Calculated properties

Compound  Space group  System  Theory  Remark  Result
first intermediate in the aqueous cleavage of the Si-O bond of Si(CH2SiH3)(OH)2-OSiH3 (a cluster model of a low-k film or a silane's monolayer) by HF  -  3 further explicit waters, etchant at 1 mol/L, associative path; at this point: adduct  ωB97M-V/SMD//B3LYP-D4  -  Wiberg bond order between the central Si and the leaving O 0.56; charge of the central Si in Knizia's intrinsic atomic orbital scheme 1.80 e; intrinsic atomic orbital (IAO) charge of the departing oxygen -1.05 e; Si-F WBO (newly formed bond) 0.42
ordinary Si-Si bond near the interface between SiO2 and Si(001) (model 2)  -  1.9 Å into the Si from interface 1, total charge 0, reaction: Si-Si + H2 → Si-H + H-Si  r²SCAN  one path at one site in one model; not checked against measurements  forward energy barrier 1.84 eV; backward barrier 1.90 eV; energy of reaction (final minus initial state) -0.06 eV
alpha-quartz silicon(IV) oxide  -  pair made of F in an interstitial position and F in an interstitial position, charge -1, spin 1/2, about C1 symmetry, nucleus: O with 2 Si at 1.66 to 1.85 Å, with the most spin  r2SCAN on HSE06 geometries  this charge is never the stable one; HSE06, which gave the structure, may spread the hole too far  net unpaired spin inside the atomic Voronoi polyhedron 0.520 electrons
H* on Mo(321) with 10.8 pre-adsorbed O* per nm²  -  surface cell area 1.11 nm²  rev-vdW-DF2  -  net atoms-in-molecules (AIM) charge of the adsorbate -0.35 e; adsorption-induced work function shift Δφ -0.24 eV; wavenumber of the stiffest harmonic adsorbate mode 1393 1/cm
Si at the coincidence boundary between Ru (0001) and hexagonal wurtzite AlN (000-1) terminated by N  -  substituting on the most open Ru site, one solute atom per 0.76 nm², matched at 4:3 surface cells, rotated by 30°, AlN strained by 0.5% and 0.5%  r²SCAN  not checked against measurements; an idealized interface, with no sites tried inside the AlN  energy of the segregated solute minus that of the solute on a substitutional site in bulk Ru -0.83 eV
the gas-phase reaction TiF4(NHMe2) → TiF4 + HNMe2  -  -  a collision-limit estimate on ωB97M-V//PBE0-D3(BJ)  not checked against measurements  upper-limit estimate of log10(k∞ / s⁻¹) at T = 200 °C 8.0; upper-limit estimate of log10(k∞ / s⁻¹) at T = 300 °C 9.7; upper-limit estimate of log10(k∞ / s⁻¹) at T = 400 °C 10.9
SiHCl3 adsorbed on bare monoclinic ZrO2(-111)  -  coverage 0.75 per nm², reacted: split into SiHCl2 (on O and Zr) and Cl (on Zr), 1 Si-Cl bond opened  ωB97M-V//r2SCAN+rVV10  not checked against measurements; other products may be lower  reactive adsorption energy from the gas (negative if exothermic) -3.10 eV
gas-phase reaction Ga(vinyl)3 → GaH(vinyl)2 + C2H2  -  -  ωB97M(2)//PBE0-D3(BJ)  not checked against measurements  molar enthalpy of reaction, Δ_rH_m, at 298 K 165.4 kJ mol⁻¹
free-standing brookite TiO2 nanosheet with (001) faces and 6 cation layers  -  Miller indices referred to a 9.2 × 5.4 × 5.1 Å cell, 1 NH3 adsorbed per 50 Å² surface cell on each side  r2SCAN+rVV10  -  average adsorption energy E_ads per NH3 molecule, referenced to the clean slab (negative if favourable) -1.287 eV
In-Ga-Zn oxide (amorphous, 4:1:1 metal atomic ratio)  -  O atom (bonded to 3 In and 1 Zn; 3.22 Å from the defect) at interstitial H (charge +1; as a hydroxyl; nearest metals Ga at 2.4 Å, In at 2.7 Å, In at 2.7 Å, Ga at 2.9 Å and Ga at 3.1 Å)  HSE06 on r2SCAN geometries  such values missed their lab check; a learned potential made the glass  C_Q (e²qQ/h) of ¹⁷O 3.20 MHz
rutile SnO2  P42/mnm  interstitial H, charge +1, no free-carrier scattering, 1e20 defects/cm³  PBEsol (partly with r2SCAN force constants) + T-matrix and Boltzmann transport  the same calculation in r2SCAN missed its lab check on dopants that give free carriers; the defect's scattering is probably a little low  average phonon-defect scattering rate at 1.5 THz 0.40 ns⁻¹; average phonon-defect scattering rate at 2 THz 1.7 ns⁻¹; average phonon-defect scattering rate at 3 THz 20 ns⁻¹; average phonon-defect scattering rate at 4 THz 25 ns⁻¹; average phonon-defect scattering rate at 6 THz 34 ns⁻¹; average phonon-defect scattering rate at 8 THz 38 ns⁻¹
2H-WS2 (P63/mmc) with a substitutional P_S density of 5.7×10²⁰ cm⁻³ (1.56% of the S sublattice)  -  bulk layered compound, periodic impurities in the neutral charge state, lattice vectors from r2SCAN+rVV10 before doping, SOC off  LAK on r2SCAN+rVV10 geometries  the same calculation in HSE06 missed its lab check  plasma effective mass of holes (undoped host, rigid bands, same carrier density) 0.744 m0; unscreened plasma frequency ħω_p (rigid-band model of the undoped host, same hole density) 1.03 eV
CH2C(O)O/Ni(111) adsorption system  -  -  optB88-vdW//rev-vdW-DF2  the same calculation in rev-vdW-DF2 missed its lab check  reaction energy to form it from the gases CH4, H2O and H2 2.43 eV
Σ73 (981)[-111] symmetric tilt grain boundary in fcc Ir  -  -  r²SCAN  not checked against measurements; a lower structure may exist  work of separation (W_sep) 4.82 J m⁻²
isolated system of one neutral hydrogen atom and one neutral rhenium atom  -  lowest-energy electronic solution found, head-on encounter, energy as ECM  scalar-relativistic MP2  not checked against measurements  minimum approach distance at an energy of 300 eV 0.3703 Å; minimum approach distance at an energy of 1000 eV 0.223 Å; minimum approach distance at an energy of 3000 eV 0.1294 Å
amorphous Si2N2O surface model with NH2, OH and NH groups at respective areal densities of 1.7, 3.4 and 3.4 nm⁻²  -  reaction N-H* + PH2(tBu) → N-PH(tBu)* + H2 (PH2(tBu) = (tert-butyl)phosphine), 1.18 nm² supercell  optB88-vdW//r2SCAN+rVV10  not checked against measurements; its edge-sharing tetrahedra may be unusually reactive; one patch of a glass that a learned potential made; the slab has a lower form  reaction energy to the fully separated products, referenced to the separated reactants -0.21 eV
reaction SiCH2CHCH2* → CH2CHCH2* + Si* on Si-terminated IrSi(011) (axes b < a < c)  -  -  rev-vdW-DF2  not checked against measurements  ΔE_rxn (species adsorbed separately) 0.00 eV
isolated system of one neutral magnesium atom and one neutral strontium atom  -  energetically most favorable electronic state identified  scalar-relativistic r2SCAN  -  highest occupied orbital eigenvalue εH at 0.5 Å -2.80 eV; highest occupied orbital eigenvalue εH at 0.6 Å -2.95 eV; highest occupied orbital eigenvalue εH at 0.7 Å -3.86 eV; highest occupied orbital eigenvalue εH at 0.8 Å -3.96 eV; highest occupied orbital eigenvalue εH at 0.9 Å -3.31 eV; highest occupied orbital eigenvalue εH at 1 Å -2.72 eV
NH2NH adsorbed on Rh(111) precovered with 4.0 NH per nm²  -  1.01 nm² cell  rev-vdW-DF2  -  nearest-neighbour N_ads–Rh_surf distance 2.08 Å; intramolecular N–H bond length of the adsorbed species 1.03 Å; adsorbate N–N bond length 1.44 Å
gas-phase dissociative ionization e⁻ + Si(NH2)(OMe) → Si(NH2)⁺ + OCH3 + 2 e⁻  -  -  r2SCAN-D4//ωB97X-D3(BJ)  not checked against measurements  thermochemical threshold at 0 K 11.36 eV
KBi2  Fd-3m  r2SCAN structure  PBEsol + Boltzmann transport with a constant mean free path  not checked against measurements; without dispersion, so weakly bound layers or chains may lie too far apart  transverse orbital magnetoresistance Δρ/ρ at Bλ = 100 T nm (averaged over three axes) 3.3 %; transverse orbital magnetoresistance Δρ/ρ at Bλ = 1000 T nm (averaged over three axes) 80 %; longitudinal orbital MR ratio [ρ(B) − ρ(0)]/ρ(0) at Bℓ = 100 T nm, three-axis mean 2.2 %; longitudinal orbital MR ratio [ρ(B) − ρ(0)]/ρ(0) at Bℓ = 1000 T nm, three-axis mean 45 %
Mo at the Σ3 (111)[1-10] symmetric tilt grain boundary in fcc Cu  -  most stable site, one solute atom per 0.66 nm²  r²SCAN  -  minimum Mo-Cu distance from the solute 2.57 Å; Q_Bader(Mo solute) 0.57 e; Hirshfeld spin moment of the Mo solute 0.00 Bohr magnetons; V_Voronoi of the Mo solute 12.0 Å3
the gas-phase dissociative ionization e⁻ + Ni(CO)3 → Ni(CO)2 + CO⁺ + 2 e⁻  -  -  PBE0-D3(BJ)//ωB97X-D3(BJ)  not checked against measurements  thermochemical threshold at 0 K 15.43 eV
4H-SiC (P63mc) with In on 6.25% of the Si sites (3.0×10²¹ cm⁻³)  -  periodic array of neutral dopants, site beside 4 C (hexagonal), at the undoped r2SCAN lattice, site symmetry 3m  r²SCAN  not checked against measurements; another form is close in energy, and other methods may prefer it  relative change in lattice parameter c on relaxing the cell 1.452 %; stress-free strain perpendicular to c 0.873 %; doping-induced linear strain coefficient β (ε = βN) 3.53 Å3; calculated bandgap variation arising from impurity-induced lattice strain alone -0.027 eV